With DFT (LDA), we obtain for Bi7As3 (Cm) (-2% biaxial strain in the (010) plane) an E_strain of 6.274 meV per atom and an avg. in-plane stress (+ = tension) of -1.685 GPa.

Calculations on Mn2PtNi5 (Pmmm, no. 47) with revPBE (remark: doubtful: it includes the strain energy of another functional's geometry) yield a formation enthalpy of -0.1 eV/atom.

Calculations on WNbS2Se2 (P-6m2) with GFN1-xTB (tight binding) yield a softest optical mode frequency at q = 0 (negative if unstable) of 13.28 cm-1.

With DFT (LDA), we obtain for Ta4GeC3 (P-43m) (+1.5% uniaxial strain along [001], other dimensions held) a softest optical mode frequency at q = 0 (negative if unstable) of 97.59 cm-1.